Simulation summary

Formula, Space group, System, Theory, Remark, Result
amorphous InGaZnO4 with one O atom replaced by F, -, "charge +1, as a fluoride ion, with F bonded to Ga at 1.89 Å, In at 2.29 Å, Zn at 2.42 Å", r2SCAN, a learned potential made the glass, "highest local vibrational mode frequency of the defect (harmonic, frozen host) 414 cm⁻¹; net atomic charge of that F from Bader analysis -0.79 e"
interstitial Al in amorphous W4N, -, "relaxed from the largest voids, site-averaged", PBEsol on r2SCAN geometries, the same calculation in r2SCAN missed its lab check; a learned potential made the glass; other atoms move most in some hops; single hops understate the barrier to diffusion, lowest barrier for a single hop 1.28 eV; saddle-point solution energy of the lowest-barrier hop vs. bulk Al 1.83 eV
tetragonal GeSbTi, No. 129, r2SCAN-relaxed structure, r2SCAN, -, ballistic conductance per unit area across the (001) plane 0.250 ×10¹⁵ S/m²; ballistic conductance per unit area across the (100) plane 0.563 ×10¹⁵ S/m²; ballistic conductance per unit area across the (110) plane 0.482 ×10¹⁵ S/m²; ballistic conductance per unit area across the (101) plane 0.519 ×10¹⁵ S/m²; ballistic conductance per unit area across the (111) plane 0.472 ×10¹⁵ S/m²
hydroxylated α-Al2O3(0001) slab bearing 15.3 bridging OH per square nanometer of surface, -, "band of the bend of OH bonded to two Al (mixed with the Al-O stretch of OH bonded to two Al; the 4th highest in wavenumber of 4 such; one mode per cell) at the reacting site after the step O-H* + O-MoF5* → (O)2MoF4* + HF (earlier: MoF6 binds at O-H and loses F as HF), 1.4 nm² supercell", rev-vdW-DF2, "such values missed their lab check in r2SCAN+rVV10; the product may have lower forms; less sure, as it couples to atoms that were held", harmonic normal-mode frequency 712 cm⁻¹
Rh(111) with 1.0×10¹⁴ Br/cm² on its terrace, -, "etch step *RhBr + *Br → RhBr2(g) (the Rh is an adatom, and takes Br from the terrace), surface unit cell of 0.99 nm²", RPBE//r2SCAN+rVV10, not checked against measurements; its electronic state is in doubt; r2SCAN+rVV10's magnetism here may be an artefact; the open-shell product is less sure; the saddle may be that of another motion, "effective activation energy E_a,eff (largest uphill climb from any state to a later one, desorption included) 3.11 eV"
orthorhombic Rh2Si, No. 62, 0.2 atomic percent excess silicon, RPBE + dilute-defect thermodynamics, the same calculation in r2SCAN missed its lab check on diffusion in compounds; a lower path may exist, "Q_eff ∥ a (300 °C, Rh antisite-vacancy pair, formation + migration) 9.21 eV; total effective activation energy along a for diffusion by vacancy pairs (divacancies) at 300 °C, formation plus migration 4.61 eV"
vacuum-separated Hf0.5Zr0.5O2 (100) slab containing 6 cation planes and constructed from the nonpolar orthorhombic structure (space group Pbcn), -, "indexed with a = 4.9 Å, b = 5.7 Å, c = 5.2 Å, alternating Hf/Zr planes, -3% in-plane biaxial strain, unpassivated", r2SCAN+rVV10, "not checked against measurements; the film left that phase as it relaxed, and what it became depends on the search", mean surface M–(μ_2-O) bond distance 1.97 Å; average Bader charge on surface O atoms bonded to 2 cations -1.21 e; mean surface M–(μ_4-O) bond distance 2.26 Å; average Bader charge on surface O atoms bonded to 4 cations -1.39 e
gas-phase reaction CoCp(CO) + B(OH)(OSiH3)2 → CoH(OB(OSiH3)2)Cp(CO), -, second reactant: a molecular model of boron's hydroxyl; surface modeled: silica, r2SCAN-D4//ωB97X-D3(BJ), not checked against measurements, activation enthalpy at 298 K relative to the separated reactants on the triplet surface 93.5 kJ mol⁻¹